Simulation summary

crystal, system, method, remark, QCC C_Q for Zn-67 [MHz]
"amorphous multicomponent oxide with In, Ga and Zn cations in a mole ratio of 1:1:4", "Zn atom (bonded to 5 O; 3.29 Å from the defect) at an O vacancy (charge 0; the missing O was bonded to 1 In, 1 Ga and 2 Zn; nearest metals Ga at 1.6 Å, Zn at 1.7 Å, In at 2.4 Å, Zn at 2.6 Å and Zn at 3.3 Å)", LAK on r²SCAN geometries, "such values missed their lab check; a learned potential made the glass; the sign means little, as η is near 1", 26.6